DFT results

With scalar-relativistic r²SCAN, we obtain for an isolated system of one neutral tin atom and one neutral tungsten atom (lowest state found, referenced to the free atoms) (remark: not checked against measurements; lacks spin-orbit coupling, which matters here) a two-body interaction energy at 1.1 Å separation of 183.1 eV, a two-body interaction energy at 1.2 Å separation of 120.5 eV, a two-body interaction energy at 1.3 Å separation of 79.35 eV, a two-body interaction energy at 1.4 Å separation of 52.52 eV, a two-body interaction energy at 1.5 Å separation of 34.31 eV and a two-body interaction energy at 1.6 Å separation of 22.14 eV. With r²SCAN+rVV10, we obtain for an inhibitor layer of methoxytrimethylsilane (bound by SiMe3(OMe) → SiC4H11O* + ½ H2) on bare Ru(0001) surface (in-plane cell area 1.57 nm²) (remark: this method missed its lab check on layers' densities and losses; a molecule has in effect broken) a saturation coverage, until sites run out or further molecules gain over 0.9 eV less than the first of 2.5 molecules per nm². With CCSD(T)//ωB97X-D3(BJ), we obtain for the gas-phase EI fragmentation pathway NbO(NH2)2 + e⁻ → [NbO(NH2)]⁺ + NH2 + 2e⁻ (remark: not checked against measurements; some of this molecule's thresholds have a large triples correction) a thermochemical reaction threshold ΔE(0 K) of 11.38 eV. With r²SCAN-D4//ωB97X-D3(BJ), we obtain for gaseous AuF2 (name: gold difluoride) (remark: not checked against measurements; an electronic state is unsure) a vertical electron detachment energy of the anion of 4.15 eV. Calculations on gaseous GaCl2(NMe3) (name: dichloro(trimethylamine)gallium) with r²SCAN-D4//ωB97X-D3(BJ) (remark: not checked against measurements) yield an IP_vert of 7.63 eV, an adiabatic IE of 6.41 eV, an E(neutral) − E(anion) with both at the neutral equilibrium geometry of 1.13 eV, an adiabatic electron affinity (AEA) of 2.10 eV and a vertical electron detachment energy of the anion of 3.00 eV. With optB88-vdW//rev-vdW-DF2, we obtain for CH2CHCO* + O* -> CH2CCO* + OH* on Rh (111) (remark: not checked against measurements) a reaction energy for separately adsorbed reactants and products of 0.53 eV. Calculations on Ni_3 cluster on the clean m-HfO2(-111) surface (lowest-lying isomer found, unreacted with the support) with DFT-PBEsol (remark: the same calculation in r2SCAN+rVV10 missed its lab check; rests on an intact structure that is metastable against reacting with the surface; a cluster changed between flat and heaped in this method; the heaped form may be barely stable, or a saddle) yield an energy gain per atom on clustering of isolated adatoms (positive if clustering is favorable) of 1.12 eV and a detachment energy of one atom to an isolated adatom of 1.61 eV. Calculations on chemical (antisite) disorder in RuSi in Pm-3m (LRO parameter 0.51, ordered = 1, random = 0) with DFT-PBEsol (remark: the lattice partly rebuilt itself on relaxing; a cell changed shape, which a film might not allow) yield an RMS atomic displacement from lattice sites of 0.62 Å and a largest principal strain against the perfect crystal at equal volume (in any cell, uncertain by up to 2 points) of 4.5 %.